Simulation summary

We ran MS1 on trigonal BePb2SSe2 (No. 164) and found that its formation energy from the elements is -0.3 eV/atom. We ran PBEsol on tetragonal Mn2PtGe (No. 123) and found that its density of electronic states g(E) within roughly 0.2 eV on either side of the Fermi level is 0.725 states/eV per atom, its Fermi-surface average of v_F is 2.718 10⁵ m/s, its spin polarization P close to the Fermi level is -4.46 %, its isotropic shear modulus μ (Hill approximation) is 81.17 GPa, its modulus of elasticity (Hill average) is 211.9 GPa and its single-crystal elastic constant C11 is 246.1 GPa. When trigonal GeSi5C6 (No. 157) is calculated with HISS, the computed band gap is 3.7 eV. When trigonal Sc2ZrN3 (No. 164) is calculated with rMS-RPBEl, the density of electronic states g(E) within roughly 0.2 eV on either side of the Fermi level is 0.167 states/eV per atom. We ran PET-OMat-S (machine-learned potential) on tetragonal LaMnCoP2 (No. 119) and found that its bulk modulus B is 113 GPa. When orthorhombic BaSrZr2O6 (No. 44) (using the BaSrPb2O6 cell parameters) is calculated with PBEsol, the lowest optical-branch frequency at the BZ center (negative for an imaginary mode) is -45.87 1/cm. We ran LAK on WC-type RuB ((11-20) in-plane biaxial strain of +3.6%) and found that its average volume per atom is 11 Å^3/atom. We ran MS0 on monoclinic MgV2O6 (No. 12) (remark: doubtful: it includes the strain energy of another functional's geometry) and found that its formation energy from the elements is -2.6 eV/atom. In the lab, MgV2O6 (C2/m) shows a formation enthalpy of -526.19 kcal/mol (298 K). When cubic NbRu2Ge (No. 225) is calculated with r²SCAN, the density of electronic states g(E) within roughly 0.2 eV on either side of the Fermi level is 1.452 states/eV per atom, the Fermi-surface average of v_F is 1.828 10⁵ m/s, the Drude ħω_p (rms average over x, y and z) is 3.603 eV and the mean ρ_0 × λ over crystal directions is 9.957 10⁻¹⁶ Ω m². We ran N12 on orthorhombic Li2SOH2 (No. 31) and found that its average volume per atom is 11 Å^3/atom. We ran PBEsol on monoclinic Cu2Al (No. 12) and found that its lowest optical-branch frequency at the BZ center (negative for an imaginary mode) is 106.5 1/cm. We ran r²SCAN on Mo2PtNi (Pmm2) (on the lattice of Mo2PtAg) and found that its room-temperature resistivity is 33 uOhm cm. We ran GLLB-SC on half-Heusler HfPdSn (No. 216) (external pressure of 1 GPa) and found that its computed smallest direct gap is 1.361 eV. When orthorhombic BaMg2O3 (No. 71) ((010) in-plane biaxial strain of -1.5%) is calculated with PBEsol, the average volume per atom is 13 Å^3/atom. When orthorhombic Cd3ZnS2Te2 (No. 25) is calculated with Stillinger-Weber (force field), the bulk modulus B is 55 GPa. When trigonal VInPF6 (No. 143) is calculated with PBEsol, the bulk modulus B is 5 GPa. We ran PET-OMat-S (machine-learned potential) on orthorhombic ZrAg5 (No. 65) (using the ZrPd5 cell parameters) and found that its lowest optical-branch frequency at the BZ center (negative for an imaginary mode) is 124.5 1/cm. When GeSiN2O (Cc) is calculated with r²SCAN, the bulk modulus B is 104 GPa. When CaAuAs (P63mc) is calculated with BEEF-vdW (remark: without LO-TO splitting), the highest optical phonon frequency at Γ is 207 1/cm. We ran AM05 on rhombohedral LaPdAg2 (No. 160) and found that its density of electronic states g(E) within roughly 0.2 eV on either side of the Fermi level is 0.535 states/eV per atom and its Fermi-surface average of v_F is 4.816 10⁵ m/s. We ran PBEsol on cubic MnZn4 (No. 229) (remark: not the ground state) and found that its bulk modulus B is 62 GPa. We ran PBEsol on Y2Ir6B (Fm-3m) and found that its room-temperature resistivity is 8 uOhm cm. When orthorhombic Li2Al (No. 65) is calculated with HSE06, the density of electronic states g(E) within roughly 0.2 eV on either side of the Fermi level is 0.229 states/eV per atom. When CuAuCdGeS3Te (P1) is calculated with r2SCAN+D3(BJ), the computed band gap is 0.6 eV.